When Mg on In's site next to Ti on In's site in bixbyite In2O3 [Ia-3] (charge +1, spin 1/2, on the In site with 6 O at a mean 2.18 Å and the In site with 6 O at a mean 2.19 Å, about C1 symmetry, nucleus: In with 6 O at 2.10 to 2.48 Å, 4.6 Å from the atom with the most spin) is calculated with DD-PBE0 on HSE06 geometries (remark: a lower, rearranged state exists; the isotropic part lacks core polarization), the indium-115 isotropic HFC constant is -82.1 MHz and the axial hyperfine parameter b for indium-115 (with A∥ = a + 2b) is 2.76 MHz.

We ran HSE06 on interstitial H complexed with a Si-for-In substitution (H_{i}–Si_{In}) in InP (charge +1, spin 1/2, about C3v symmetry, nucleus: In with 4 P at 2.54 to 2.59 Å, 6.86 Å from the atom with the most spin, mean of 3 alike) (remark: this charge is never the stable one; the isotropic part lacks core polarization) and found that its indium-115 isotropic HFC constant is 115 MHz and its axial hyperfine parameter b for indium-115 (with A∥ = a + 2b) is 7.65 MHz.